Computed values

Crystal, Case, Method, Isotropic ¹⁷O HFCC [MHz], "Axial component of the ¹⁷O hyperfine tensor, (A∥ − A_iso)/2 [MHz]", Oxygen-17 quadrupole coupling constant (QCC) [MHz], N↑ − N↓ in the atom's Voronoi cell [electrons]
baddeleyite-type hafnium dioxide, "Zr_Hf–W_Hf, charge 0, spin 1, about C1 symmetry, nucleus: O with 1 Zr at 2.04 Å, 1 W at 2.05 Å and 1 Hf at 2.11 Å, 2.05 Å from the atom with the most spin", DD-PBE0 on HSE06 geometries, 2.31, -2.85, -2.82, 0.085